First-principles data

| Crystal | Space group | System | Method | 300 K Seebeck coefficient when doped to 1e+18 carriers per cubic centimeter [μV K⁻¹] | 300 K Seebeck coefficient when doped to 1e+19 carriers per cubic centimeter [μV K⁻¹] | 300 K Seebeck coefficient when doped to 1e+20 carriers per cubic centimeter [μV K⁻¹] | 300 K Seebeck coefficient when doped to 1e+21 carriers per cubic centimeter [μV K⁻¹] |
|---|---|---|---|---|---|---|---|
| KLa2NbO6 | C2/m, #12 | electrons as charge carriers | HSE06 + spin-orbit coupling | -627 | -429 | -233 | -64 |